Calculated properties

Crystal & System & Method & Remark & Surface energy per unit area (mean of both faces, relative to the equally strained crystal) [J/m^2] \\
\hline
M-phase (P21/c) ZrO$_{2}$ (011) film with 8 layers of metal ions and vacuum on both sides & +1.5% equibiaxial strain, adsorbate-free & PBEsol in Quantum ESPRESSO on r2SCAN+rVV10 geometries & not checked against measurements & 1.44 \\